Calculated properties

rev-vdW-DF2//r2SCAN+rVV10 predicts that the reaction Zr* + 4 F* + 4 Si(CH3)3(OCH3)(g) → Zr(OCH3)4(g) + 4 SiF(CH3)3(g) at the added Zr atom (originally bonded to 6 F) on β-ZrF4(100) with one added ZrF4 unit (1.54 nm² cell) (remark: r2SCAN+rVV10 missed its lab check on which materials etch) has an overall reaction energy per atom removed of 1.14 eV.
ωB97M-V//r2SCAN+rVV10 predicts that the etch reaction PbF2(s) + pyridine(g) → PbF2(py)(g) (py = pyridine) of solid PbF₂ [Fm-3m] (remark: only r2SCAN+rVV10 has a lab check's verdict) has an overall reaction energy per atom removed of 1.59 eV.
ωB97M-V//r2SCAN+rVV10 predicts that the reaction Mg* + 2 HCl(g) + en(g) → Mg vacancy holding 2 H + MgCl2(en)(g) (en = ethylenediamine) at a top Mg atom (originally bonded to 5 O) on clean (100) surface of MgO (1.41 nm² cell) (remark: not checked against measurements) has an overall reaction energy per atom removed of -1.18 eV.
r2SCAN+rVV10 predicts that the reaction Hf* + 4 F* + 3 iPrOH(g) → Hf vacancy + HfF(OiPr)3(g) + 3 HF(g) at a top Hf atom (originally bonded to 6 F; already out on the surface, 6.3 Å from its lattice site) on F-covered monoclinic HfO₂(-111), 18.3 F atoms/nm² (in a rebuilt form of the surface, 1.31 nm² cell) (remark: this method missed its lab check on which materials etch; the surface has many rebuilt forms, and lower ones may exist; the surface is metastable, as it has a lower form) has an overall reaction energy per atom removed of 3.81 eV.